## WTiC$_{2}$ (space group R-3m)
DFT (r2SCAN) results
ρ: 10.49 g/cm^3
signed distance to the hull of all other phases (positive above): 72 meV per atom
E$_{coh}$: 7.51 eV/atom
electronic DOS g(E$_{F}$): 0.16 per eV per atom

## BiPd$_{2}$Y$_{5}$ (space group I4/mcm)
DFT (r2SCAN) results
ρ: 6.84 g/cm^3
signed distance to the hull of all other phases (positive above): 4 meV per atom
E$_{coh}$: 4.64 eV/atom
electronic DOS g(E$_{F}$): 0.71 per eV per atom

## NbTlSe$_{3}$ (space group P2$_{1}$2$_{1}$2$_{1}$)
r2SCAN+rVV10 results
ρ: 6.93 g/cm^3
E$_{coh}$: 4.21 eV/atom

## brownmillerite Al$_{2}$Ca$_{2}$O$_{5}$
DFT (r2SCAN) results
ρ: 3.50 g/cm^3
signed distance to the hull of all other phases (positive above): -2 meV per atom
E$_{coh}$: 6.15 eV/atom
lab value: density = 3.481 g/cm³ (X-ray density)

## BaGe$_{2}$PN$_{5}$ (space group P2$_{1}$2$_{1}$2$_{1}$)
r2SCAN+rVV10 results
ρ: 5.24 g/cm^3
signed distance to the hull of all other phases (positive above): 48 meV per atom
E$_{coh}$: 4.88 eV/atom

## La$_{2}$RbCsSi$_{2}$O$_{8}$ (space group P2$_{1}$)
DFT (r2SCAN) results
ρ: 5.37 g/cm^3
signed distance to the hull of all other phases (positive above): 37 meV per atom
E$_{coh}$: 6.06 eV/atom

## B$_{5}$CN$_{4}$ (space group Pmma)
DFT (r2SCAN) results
ρ: 3.36 g/cm^3
E$_{coh}$: 6.76 eV/atom
electronic DOS g(E$_{F}$): 0.028 per eV per atom

## ScBO$_{3}$ (space group R32)
DFT (r2SCAN) results
ρ: 3.42 g/cm^3
signed distance to the hull of all other phases (positive above): 18 meV per atom
E$_{coh}$: 7.00 eV/atom
lab value: ScBO3 (calcite type, R-3c): density = 3.45 g/cm³

## NiAl2O4 (space group Imma)
r2SCAN+U results
ρ: 4.51 g/cm^3
signed distance to the hull of all other phases (positive above): 20 meV per atom
lab value: NiAl2O4 (spinel, Fd-3m): density = 4.52 g/cm³ (X-ray density)

## Ni$_{2}$BaGe (space group P6$_{3}$/mmc)
DFT (r2SCAN) results
ρ: 6.62 g/cm^3
signed distance to the hull of all other phases (positive above): 40 meV per atom
E$_{coh}$: 4.18 eV/atom
electronic DOS g(E$_{F}$): 0.72 per eV per atom

## AgScTe2 (space group R-3m)
DFT (r2SCAN) results
ρ: 6.30 g/cm^3
signed distance to the hull of all other phases (positive above): 66 meV per atom
E$_{coh}$: 3.73 eV/atom

## BaZn2Se3 (space group Pmn21)
r2SCAN+rVV10 results
ρ: 5.13 g/cm^3
signed distance to the hull of all other phases (positive above): 141 meV per atom
E$_{coh}$: 3.50 eV/atom

## Ta$_{2}$AsTe (space group P-6m2)
r2SCAN+rVV10 results
ρ: 12.25 g/cm^3
signed distance to the hull of all other phases (positive above): 260 meV per atom
E$_{coh}$: 5.82 eV/atom
electronic DOS g(E$_{F}$): 0.56 per eV per atom

## Zr2CI2 (space group R-3m)
r2SCAN+D4 results
ρ: 6.37 g/cm^3
signed distance to the hull of all other phases (positive above): 12 meV per atom
electronic DOS g(E$_{F}$): 0.14 per eV per atom

## Al$_{3}$Ag$_{2}$Pr (space group P6/mmm)
DFT (PBEsol) results
ρ: 6.35 g/cm^3
electronic DOS g(E$_{F}$): 0.28 per eV per atom

## Al$_{4}$Si$_{3}$N$_{8}$ (space group P3m1)
DFT (r2SCAN) results
ρ: 3.23 g/cm^3
signed distance to the hull of all other phases (positive above): 243 meV per atom
E$_{coh}$: 5.67 eV/atom

## half-Heusler ScAuSn (space group F-43m)
DFT (r2SCAN) results
ρ: 8.87 g/cm^3
signed distance to the hull of all other phases (positive above): -165 meV per atom
E$_{coh}$: 4.39 eV/atom

## CdGa2GeAs4 (space group I-4)
r2SCAN+rVV10 results
ρ: 5.46 g/cm^3
signed distance to the hull of all other phases (positive above): 31 meV per atom
E$_{coh}$: 3.22 eV/atom

## Nb$_{2}$Ni$_{4}$O$_{9}$ (space group P3c1)
r2SCAN+U results
ρ: 5.91 g/cm^3
signed distance to the hull of all other phases (positive above): 45 meV per atom

## V$_{3}$SbO$_{10}$ (space group P4/n)
r2SCAN+rVV10 results
ρ: 4.47 g/cm^3
signed distance to the hull of all other phases (positive above): 61 meV per atom
E$_{coh}$: 5.49 eV/atom

## PtTe (space group R3m), spin-paired calculation
DFT (r2SCAN) results
ρ: 11.72 g/cm^3
electronic DOS g(E$_{F}$): 0.446 per eV per atom

## MgCu2Si2 (space group I4/mmm)
DFT (PBEsol) results
ρ: 4.67 g/cm^3
signed distance to the hull of all other phases (positive above): 62 meV per atom
electronic DOS g(E$_{F}$): 0.32 per eV per atom

## Au$_{12}$Re$_{3}$WTa$_{8}$ (space group Pm)
DFT (r2SCAN) results
ρ: 18.32 g/cm^3
signed distance to the hull of all other phases (positive above): 42 meV per atom
E$_{coh}$: 5.79 eV/atom
electronic DOS g(E$_{F}$): 0.38 per eV per atom

## Ir$_{2}$MgS$_{4}$ (space group Fd-3m)
DFT (r2SCAN) results
ρ: 6.82 g/cm^3
signed distance to the hull of all other phases (positive above): 32 meV per atom
E$_{coh}$: 4.78 eV/atom

## tetragonal scheelite VBiO$_{4}$ (space group I4$_{1}$/a)
r2SCAN+D4 results
ρ: 7.12 g/cm^3
signed distance to the hull of all other phases (positive above): -69 meV per atom
lab value: VBiO4 (pucherite, Pbcn): density = 6.57 g/cm³

## Zr$_{3}$HfO$_{8}$ (space group P-43m)
DFT (r2SCAN) results
ρ: 7.22 g/cm^3
signed distance to the hull of all other phases (positive above): 41 meV per atom
E$_{coh}$: 7.56 eV/atom

## ZnMgLiPS (space group P3m1)
DFT (PBEsol) results
ρ: 3.23 g/cm^3
signed distance to the hull of all other phases (positive above): 61 meV per atom

## NOPF$_{6}$ (space group P2$_{1}$)
r2SCAN+rVV10 results
ρ: 2.77 g/cm^3
signed distance to the hull of all other phases (positive above): -42 meV per atom
E$_{coh}$: 3.97 eV/atom

## MgLa$_{2}$S$_{3}$ (space group P-3m1)
r2SCAN+rVV10 results
ρ: 4.84 g/cm^3
signed distance to the hull of all other phases (positive above): 87 meV per atom
E$_{coh}$: 5.37 eV/atom
electronic DOS g(E$_{F}$): 0.26 per eV per atom

## FeWTa$_{2}$ (space group Fm-3m)
DFT (r2SCAN) results
ρ: 15.96 g/cm^3
signed distance to the hull of all other phases (positive above): 87 meV per atom
E$_{coh}$: 7.15 eV/atom
electronic DOS g(E$_{F}$): 0.58 per eV per atom

## cobalt pentlandite (Co$_{9}$S$_{8}$)
DFT (r2SCAN) results
ρ: 5.68 g/cm^3
E$_{coh}$: 4.32 eV/atom
electronic DOS g(E$_{F}$): 0.298 per eV per atom
lab value: density = 5.34 g/cm³ (pentlandite, X-ray cell), cohesive energy = 4.23 eV per atom

## Al$_{5}$GaZn$_{3}$ (space group P3m1)
DFT (r2SCAN) results
ρ: 4.74 g/cm^3
signed distance to the hull of all other phases (positive above): 34 meV per atom
E$_{coh}$: 2.77 eV/atom
electronic DOS g(E$_{F}$): 0.33 per eV per atom